| crystal | symmetry | method | enthalpy of formation [eV/atom] |
|---|---|---|---|
| Mg5ZnSSe5 | Pm | GGA-PBE | -1.17 |